DFT results

r²SCAN predicts that CdCl2OPb(001) (space group No. 14) (8.9 Å film) has an ionization potential of 6.69 eV.
r²SCAN gives As3In6P2Sb(110) (space group No. 10) (3.4 Å film) an electron affinity of 4.56 eV.
r2SCAN+SOC gives AsSc5Te5(100) (space group No. 12) (12.0 Å film) a density of states within about 0.2 eV of the Fermi level of 0.622 states/eV per atom.
SevenNet-l3i5 (machine-learned potential) gives I replacing S (IS) (site 7 of 8) in S8Sn3Ti (space group No. 156) (1 in 24) (remark: doubtful: it includes the strain energy of another functional's geometry) a substitution energy of 0.17 eV.
r²SCAN predicts that a neutral vacant Si site (VSi) in CaSiZn (space group No. 194) (24-atom cell, from the pure elements) has a defect formation energy of 2.25 eV.
GGA-PBEsol gives ordered BaSb0.25As0.75 (space group No. 1) a density of states within about 0.4 eV of the Fermi level of 0.268 states/eV per atom and an energy of mixing from BaSb and BaAs in the C2/m structure of 17.57 meV/atom.
BLYP gives CrGeO4 (space group I41md) a density of states within about 0.4 eV of the Fermi level of 0.203 states/eV per atom, a spin polarisation near the Fermi level of 99.61 % and a largest spin moment on one atom of 2.016 μB.
GGA-PBEsol predicts that Mn replacing Ni (MnNi) in Al4NiRu3 (space group No. 139) (1 in 4) has a density of states within about 0.4 eV of the Fermi level of 0.486 states/eV per atom, a spin polarisation near the Fermi level of -8.27 %, a net spin moment of the cell of 3.151 μB and a largest spin moment on one atom of 2.699 μB.
HISS+SOC predicts that AuIn(10-10) (space group No. 194) (11.2 Å film) (remark: doubtful: it includes the strain energy of another functional's geometry) has a surface energy of 0.69 J/m².
LDA gives MoS2Te2Ti (space group No. 187) a density of states within about 0.4 eV of the Fermi level of 0.565 states/eV per atom and a largest spin moment on one atom of 0.000 μB.
HSE gives V5As3 (space group C2/c) a density of states within about 0.4 eV of the Fermi level of 0.406 states/eV per atom.
SevenNet-l3i5 (machine-learned potential) gives Ge3Sn3Si2 (space group Cm) a volume of 26.5 Å³ per atom.
GGA-PBEsol gives a neutral vacant Nb site (VNb) in Mn4NbZr (space group No. 216) (24-atom cell) a density of states within about 0.4 eV of the Fermi level of 1.365 states/eV per atom, a spin polarisation near the Fermi level of 14.47 %, a net spin moment of the cell of 8.137 μB and a largest spin moment on one atom of 0.757 μB.
HISS predicts that BeS2Zn(100) (space group No. 33) (9.3 Å film) (remark: doubtful: it includes the strain energy of another functional's geometry) has a surface energy of 0.53 J/m².
PET-OMat-S (machine-learned potential) predicts that Ag3Ca4PdZn2 (space group No. 5) has a volume of 23.7 Å³ per atom.
r²SCAN gives Sn replacing Ga (SnGa) in ordered LaIn0.5Ga0.5 (space group No. 123) (1 in 8) a substitution energy of -0.24 eV.
GGA-PBEsol gives In3Ni7(010) (space group No. 12) (3.8 Å film) a work function of 4.57 eV.
HSE predicts that As replacing Ge (AsGe) (site 2 of 3) in Ge4Ta3Ti3 (space group No. 5) (1 in 12) has a density of states within about 0.4 eV of the Fermi level of 0.269 states/eV per atom.
HSE predicts that vanadium replacing Ti (site 1 of 2) in Al3Ti (space group No. 139) (12.5% V) has a density of states within about 0.4 eV of the Fermi level of 0.283 states/eV per atom.
r²SCAN gives AlTi2(10-10) (space group No. 189) (4.3 Å film) a mean distance to the nearest neighbour of 2.729 Å, a distance between the film's outermost nuclei of 2.798 Å and a shortest distance between two atoms of 2.721 Å.
rMS-RPBEl predicts that Mg replacing Ti (MgTi) (site 1 of 2) in C5MoSi2Ti2 (space group No. 156) (1 in 8) has a density of states within about 0.4 eV of the Fermi level of 0.252 states/eV per atom.
r²SCAN predicts that C2TaTi3 (space group No. 166) has a lattice constant a of 6.191 Å and a lattice constant c of 14.50 Å.
HSE gives a neutral vacant As site (VAs) (site 3 of 3) in Al6As5P (space group No. 21) (48-atom cell) a mean outward shift of the defect site's first shell of neighbours of -0.268 Å and a largest shift of a host atom of 0.346 Å.
OFR2 predicts that Ga2PdSc3 (space group No. 123) has a volume of 18.1 Å³ per atom.